CrN$_{3}$Ti$_{2}$ (Immm) by DFT (PBEsol) → minimum optical phonon frequency ω$_{min}$ at the Γ point (imaginary modes negative) 141.3 cm^-1
Si$_{5}$Sn (P3m1) by PET-OMAD-S (machine-learned potential) → minimum optical phonon frequency ω$_{min}$ at the Γ point (imaginary modes negative) 57.53 cm^-1
COTi$_{2}$ (R$\bar{3}$m) by DFT (PBEsol) → minimum optical phonon frequency ω$_{min}$ at the Γ point (imaginary modes negative) 247.6 cm^-1
PbSiGe2 (Pmn21) by PET-OMAD-S (machine-learned potential) → minimum optical phonon frequency ω$_{min}$ at the Γ point (imaginary modes negative) 34.28 cm^-1
CuF$_{4}$In (C2/m) by PET-MAD-S 1.6 (machine-learned potential) → minimum optical phonon frequency ω$_{min}$ at the Γ point (imaginary modes negative) 12.75 cm^-1
Si$_{2}$TaTi (Immm) by PET-MAD-S 1.6 (machine-learned potential) → minimum optical phonon frequency ω$_{min}$ at the Γ point (imaginary modes negative) -44.03 cm^-1
ordered Hf$_{0.5}$Ti$_{0.5}$Si$_{2}$ (P2/c) by DFT (PBEsol) → minimum optical phonon frequency ω$_{min}$ at the Γ point (imaginary modes negative) 96.43 cm^-1
HfSn4S10 (C2/m) by MACE-MPA-0+D3(BJ) (machine-learned potential) → minimum optical phonon frequency ω$_{min}$ at the Γ point (imaginary modes negative) 45.51 cm^-1
Al$_{3}$As$_{4}$Ga$_{2}$Sb (R3m) by MACE-MPA-0 (machine-learned potential) → minimum optical phonon frequency ω$_{min}$ at the Γ point (imaginary modes negative) 38.15 cm^-1
CoCuIrNi (Pmm2) by PET-OMat-S (machine-learned potential) → minimum optical phonon frequency ω$_{min}$ at the Γ point (imaginary modes negative) 117.2 cm^-1
Cr$_{7}$W$_{6}$ (R$\bar{3}$m) by PET-OMat-S (machine-learned potential) → minimum optical phonon frequency ω$_{min}$ at the Γ point (imaginary modes negative) 62.81 cm^-1
CuSnZn (Fmmm) by PET-MAD-S 1.6 (machine-learned potential) → minimum optical phonon frequency ω$_{min}$ at the Γ point (imaginary modes negative) 59.67 cm^-1
ordered Hf$_{0.5}$Ti$_{0.5}$S$_{2}$ (Pc) by MACE-MPA-0 (machine-learned potential) → minimum optical phonon frequency ω$_{min}$ at the Γ point (imaginary modes negative) 67.63 cm^-1
ordered Hf$_{0.5}$Zr$_{0.5}$N (I4$_{1}$/amd) by PET-OMat-S (machine-learned potential) → minimum optical phonon frequency ω$_{min}$ at the Γ point (imaginary modes negative) 118.0 cm^-1
MoNiTiW (F$\bar{4}$3m) by SevenNet-0 (machine-learned potential) → minimum optical phonon frequency ω$_{min}$ at the Γ point (imaginary modes negative) 131.6 cm^-1
As$_{2}$BaSrZn (P3m1) by PET-OMat-S (machine-learned potential) → minimum optical phonon frequency ω$_{min}$ at the Γ point (imaginary modes negative) 57.78 cm^-1